Calculated properties

At the HSE06 hybrid DFT level, In5NP4 (Imm2) shows a theoretical direct band gap of 0.387 eV.
At the HSEsol level, Ta2Pb (I4/mmm) shows a bulk modulus of 176 GPa.